DFT results

## initially unpassivated copper (111) surface with oxygen adsorbed to an areal density of 27.3 atoms/nm², removal of one surface atom as CuO(g), 0.66 nm² cell
RPBE//r2SCAN+rVV10 results
remark: not checked against measurements; a rebuilt layer, which a real surface needn't reach; an upper bound
lowest removal energy found among the sites, with any ligands supplied by the surface: 4.11 eV

## amorphous InGaZnO4 of low density (4.75 g/cm³), O atom (of a hydroxyl; neighbours Zn at 1.90 Å (which has 4 O), In at 2.42 Å (5 O); H at 0.965 Å; 0.97 Å from the defect) at interstitial H (charge -1; as a hydroxyl; nearest metals Zn at 2.5 Å, In at 2.9 Å, Ga at 3.3 Å, Ga at 3.4 Å and Zn at 3.6 Å)
r2SCAN results
remark: such values missed their lab check; a learned potential made the glass; it may ionize in a larger cell; metals trap two of the electrons, and in HSE06 such forms are almost never as stable as charge +1
¹⁷O C_Q: -7.06 MHz
asymmetry parameter of the nuclear quadrupole interaction: 0.67

## Si (space group Fd-3m), ordered alloy with As on 1 of 8 Si sites, neutral Si7As cell of symmetry P-43m, in tension along [111], other stresses relaxed
r2SCAN results
true stress at 1% elongation: 1.19 GPa
true stress at 2.5% elongation: 2.96 GPa
true stress at 5% elongation: 6.03 GPa
true stress at 7.5% elongation: 9.17 GPa
true stress at 10% elongation: 11.5 GPa
true stress at 12.5% elongation: 12.9 GPa

## α-aluminum oxide, Cl–Cl defect pair (ClO–ClO), charge +2
r2SCAN results
Bader charge on a single Al atom at 1.8 Å from the defect centre: 2.50 e
Bader charge on a single O atom at 1.8 Å from the defect centre: -1.66 e
Bader charge on a single O atom at 2.2 Å from the defect centre: -1.67 e
q_Bader(O) averaged over 2 atoms 2.3 Å from the defect center: -1.65 e
q_Bader(Al) averaged over 2 atoms 2.7 Å from the defect center: 2.50 e
Bader charge on a single Al atom at 3.0 Å from the defect centre: 2.49 e

## bare Ru(0001) as against amorphous SiO2 with 4.1 × 10¹⁴ OH/cm², initial uptake of TiI4 with no inhibitor, precursor at 10 Pa
transition-state theory on rev-vdW-DF2//r2SCAN+rVV10 (no better than guessing on published processes) results
remark: this method missed its lab check on sticking probabilities; first steps on ideal surfaces, not a film's selectivity; one patch of a glass that a learned potential made; the slab has a lower form; this approach missed its lab check on selectivity; uptake on Ru(0001) may be too high; uptake on SiO2 may be too low
orders of magnitude by which uptake on Ru(0001) is faster than on SiO2 at 250 °C: 3.2
orders of magnitude by which uptake on Ru(0001) is faster than on SiO2 at 400 °C: 3.8
orders of magnitude by which uptake on Ru(0001) is faster than on SiO2 at 550 °C: 4.1

## polar orthorhombic ZrO2 (space group Pca2_1) with 12.5% of the cations replaced by Y and 6.25% by W, stress-free, one quasi-random Zr26Y4W2O64 cell
LDA results
remark: not checked against measurements
a-axis length: 5.236 angstrom
lattice constant b: 5.041 angstrom
lattice constant c: 5.056 angstrom

## reaction TiF4* + Si* → TiF3* + SiF* on Si-terminated C54-TiSi2(111)
rev-vdW-DF2 results
remark: this method missed its lab check; the surface itself rearranges; the saddle is only one stage's, and another may be higher; DFT didn't follow the whole path
Ea relative to separately adsorbed reactants: 0.42 eV

## NiAl(110) (clean surface), C atom (bonded to 3 H and Al; one of 2 alike) of intact adsorbed AlMe2Cl, coverage 1.08 per nm²
PBEsol ΔSCF on r2SCAN+rVV10 geometries results
remark: its lab check passed, but had no case like this
BE(C 1s) relative to the Fermi edge with single-line experimental calibration: 282.93 eV

## alpha-quartz silicon dioxide (space group #154), C–K defect pair (C_O–K_i), charge -1, C1 symmetry
r2SCAN results
average distance between the defect C atom and 3 neighboring Si atoms: 1.757 angstrom
total magnetic moment (spin contribution): 0 μ_B

## monoclinic zirconium dioxide, Fe dopant on a Zr site (FeZr), charge -1, spin 5/2, about C1 symmetry
DD-PBE0 on HSE06 geometries results
total net spin on iron atoms: 4.27 electrons
total net spin on oxygen atoms: 0.69 electrons
total net spin on zirconium atoms: 0.04 electrons

## an extra Ru atom in amorphous Hf2Si2O5N2, charge 0, mean over cells
HSE06 on r2SCAN geometries results
remark: not checked against measurements; a learned potential made the glass
migration barrier over 10 Å from the lowest-energy site: 2.74 eV

## aqueous-phase scission of the Si-O linkage by H2PO4⁻ in the Si(OSiH3)2(CH3)-OSiH3 cluster representing an organosilicate low-κ dielectric, 3 further explicit waters, etchant at 1 mol/L, associative path
ωB97M-V/SMD//B3LYP-D4 results
remark: this method missed its lab check
in vacuo electronic energy contribution to the free energy of activation at 25 °C: -128.7 kJ mol⁻¹
continuum solvation term of the activation Gibbs energy ΔG‡ at 25 °C: 138.9 kJ mol⁻¹
zero-point component ΔE_ZPE of the Gibbs activation energy at 25 °C: 3.1 kJ mol⁻¹
thermal contribution to the activation enthalpy (excluding zero-point energy) at 25 °C: -3.7 kJ mol⁻¹
entropy term (-TΔS) of the free energy barrier at 25 °C: 66.6 kJ mol⁻¹

## Rh(CO)2* dissociation into Rh(CO)* and CO* on the Al/Rh-terminated RhAl(110) surface
rev-vdW-DF2 results
remark: this method missed its lab check
activation barrier relative to the adsorbed reactant: 0.65 eV

## V_O + 2 H near the amorphous SiO2/amorphous InGaZnO4 interface, model 2, 1.2 Å into the amorphous InGaZnO4 from interface 1
r2SCAN results
remark: one site in one model; a metastable level in HSE06; the glass itself may hold the carrier; the passivant doesn't stay bonded at the defect; includes a wider rearrangement of the stack; the same calculation in HSE06 missed its lab check
thermodynamic transition level ε(+3/+2) relative to the valence band maximum of amorphous InGaZnO4: 0.37 eV

## an isolated pair of neutral N and Sb atoms, lowest electronic state found, relative to the separate atoms
scalar-relativistic CCSD(T) results
remark: not checked against measurements
interaction energy at a separation of 0.15 Å: 11640.7 eV
interaction energy at a separation of 0.2 Å: 6760.2 eV
interaction energy at a separation of 0.25 Å: 4189.9 eV
interaction energy at a separation of 0.3 Å: 2750.3 eV
interaction energy at a separation of 0.35 Å: 1906.7 eV
interaction energy at a separation of 0.4 Å: 1378.9 eV

## amorphous HfO2 surface with an OH density of 6.7 nm⁻², reaction O-H* + Hf(MeCp)2Me(OMe) → O-Hf(MeCp)2Me* + MeOH (Hf(MeCp)2Me(OMe) = methoxo(methyl)bis(methylcyclopentadienyl)hafnium) at a full inhibitor layer of (dimethylamino)trimethylsilane (bound by SiMe3(NMe2) + H* → SiC3H9* + C2H7N; 2.5 per nm²), 1.19 nm² cell
rev-vdW-DF2//r2SCAN+rVV10 results
remark: not checked against measurements; a surface atom is drawn up, over an unknown barrier; one patch of a glass that a learned potential made
ΔE, separated reactants → adsorbed products: 1.50 eV
energy of the separated products relative to the separated reactants: 1.34 eV

## gaseous AgCl(PH3), name: chloro(phosphine)silver
ωB97M-V without VV10//ωB97X-D3(BJ) results
magnitude of the dipole moment: 8.63 D

## aqueous cleavage of the Si-C bond of Si(OH)3-CH2OH (a cluster model of a low-k film, as made or after a plasma) by water, 3 further explicit waters, in pure water, associative path
DLPNO-CCSD(T)/CBS//B3LYP-D4 plus ωB97M-V/SMD solvation results
remark: this method missed its lab check; the change with temperature is unreliable
common logarithm of the transition-state theory (TST) rate per bond per second in pure water at 80 °C: -14.7
common logarithm of the transition-state theory (TST) rate per bond per second in pure water at 160 °C: -11.3

## wurtzite Al0.67Sc0.33N co-doped with Mg (8.33% of cation sites) and Ti (8.33% of cation sites), stress-free, one quasi-random Al24Sc16Ti4Mg4N48 cell
HSE06 results
remark: the same calculation in r2SCAN+rVV10 missed its lab check
ion-clamped dielectric constant perpendicular to c: 5.01
optical dielectric constant along the c-axis: 5.34

## W(110) surface, no adsorbates or surface termination groups, reaction Hf(NMe2)4 → Hf(NMe2)3* + NMe2* (dissociative adsorption), 1.13 nm² cell
rev-vdW-DF2//r2SCAN+rVV10 results
remark: not checked against measurements
precursor-state adsorption energy before reaction (negative = bound): -3.41 eV
reaction energy with the separated reactants as the zero of energy, to the product: -3.01 eV
reaction energy relative to the separated reactants, product at the best site found: -3.64 eV

## NH3/Ge(111):Cl, with each top-layer Ge bonded to a single Cl, coverage 0.80 per nm², intact
rev-vdW-DF2//r2SCAN+rVV10 results
remark: not checked against measurements
adsorption energy E_ads (negative = exothermic): -0.13 eV

## boron nitride (BN) (space group #216), coherent twin boundary with (111) as the twin plane, a rotation twin
LDA on r2SCAN geometries results
potential energy offset for electrons across the fault, cation-face side minus anion-face side: 0.035 eV

## oxygen vacancy (V_O) in amorphous indium gallium oxide with In:Ga = 1:1, 180-atom sample no. 8
HSE06 (relaxed in HSE06) + transition-state theory with r2SCAN prefactors results
remark: a learned potential made the glass; not checked against measurements
log₁₀(D / cm² s⁻¹) in charge state +2 at 100 °C: -23.3
log₁₀(D / cm² s⁻¹) in charge state +2 at 200 °C: -18.7
log₁₀(D / cm² s⁻¹) in charge state +2 at 300 °C: -15.7
log₁₀(D / cm² s⁻¹) in charge state +2 at 400 °C: -13.7

## β-Ga2O3 twin boundary with twin plane (-111)
PBEsol results
remark: from thin grains and few k-points, so it can be tenths of an eV off
topmost occupied level with respect to the bulk VBM: 0.14 eV
lowest unoccupied level relative to the bulk conduction band minimum: -0.17 eV